Calculated properties

* As dangling bond (backed by two Ga and one In) with O in place of the As near the interface of Al2O3 on In0.5Ga0.5As(110), depth 1.0 Å in In₀.₅Ga₀.₅As, interface 2 = lower (110) In₀.₅Ga₀.₅As face meeting Al₂O₃: hybrid DFT (HSE06) (remark: one site in one model; a nearby site is lower; a lower state of another sort isn't counted; includes a wider rearrangement of the stack; not checked against measurements) passivation reaction energy (negative if exothermic) exchanging atoms with O2 molecules and grey As (Fermi level at mid-gap of In0.5Ga0.5As) -2.12 eV